{"formula": "Ca₂Pt₃Ga₅", "sg": "#72", "xc": "r2SCAN meta-GGA", "interband ε2 (0.5 eV)": 75, "interband ε2 (0.75 eV)": 42, "interband ε2 (1 eV)": 38, "interband ε2 (1.25 eV)": 32, "interband ε2 (1.5 eV)": 24, "interband ε2 (2 eV)": 15}
{"formula": "ScHfBi", "sg": "#139", "xc": "r2SCAN meta-GGA", "interband ε2 (3 eV)": 14, "interband ε2 (5 eV)": 11}
{"formula": "Zr₂PdPtCu₂In₂", "sg": "#115", "xc": "r2SCAN meta-GGA", "interband ε2 (0.5 eV)": 3.1, "interband ε2 (0.75 eV)": 14, "interband ε2 (1 eV)": 38, "interband ε2 (1.25 eV)": 31, "interband ε2 (1.5 eV)": 27, "interband ε2 (2 eV)": 14}
{"formula": "Y2PtGe", "sg": "P21/m", "xc": "r2SCAN meta-GGA", "interband ε2 (0.5 eV)": 28, "interband ε2 (0.75 eV)": 20, "interband ε2 (1 eV)": 29, "interband ε2 (1.25 eV)": 31, "interband ε2 (1.5 eV)": 27, "interband ε2 (2 eV)": 19}
{"formula": "Ca₂Pt₃Au₄", "sg": "#69", "xc": "r2SCAN meta-GGA", "interband ε2 (0.5 eV)": 27, "interband ε2 (0.75 eV)": 52, "interband ε2 (1 eV)": 46, "interband ε2 (1.25 eV)": 32, "interband ε2 (1.5 eV)": 29, "interband ε2 (2 eV)": 19}
{"formula": "CoNi4Cu", "sg": "P4/mmm", "xc": "r2SCAN meta-GGA", "interband ε2 (0.5 eV)": 68, "interband ε2 (0.75 eV)": 45, "interband ε2 (1 eV)": 37, "interband ε2 (1.25 eV)": 30, "interband ε2 (1.5 eV)": 26, "interband ε2 (2 eV)": 20}
{"formula": "Mg2Ag5Zn2", "sg": "P-6m2", "xc": "r2SCAN meta-GGA", "interband ε2 (3 eV)": 7.4, "interband ε2 (5 eV)": 2.8}
{"formula": "RhPdZn₄", "sg": "#12", "xc": "r2SCAN meta-GGA", "interband ε2 (0.5 eV)": 40, "interband ε2 (0.75 eV)": 24, "interband ε2 (1 eV)": 22, "interband ε2 (1.25 eV)": 17, "interband ε2 (1.5 eV)": 14, "interband ε2 (2 eV)": 13}